At the HSE (33% exact exchange) defect energies in mass action level, SnS (dopant: Na, doping density: 10^18.6/cm³, growth: 360 °C at anion share 1) (remark: in holes, at the solubility limit) shows a log10 of the doping limit per cubic centimeter of 19.29.

At the PBEsol level, Si: silicon with 3 B added and 2 Si removed, in charge state −1, structure 7babb9 shows a ΔE vs. initial structure of -1.05 eV.

According to r2SCAN+rVV10, BaCaSbH in P4/nmm has a ΔH_f of -1.08 eV per atom.

According to HSE06 defect energies in mass-action equilibrium, a crystal of CuAlO₂ grown at anion share 1, copper share 1 and a temperature of 850 °C, with beryllium doping of 10^15 per cm³ (remark: an upper limit) has a log₁₀ of the concentration of compensating charges in cm⁻³ of 12.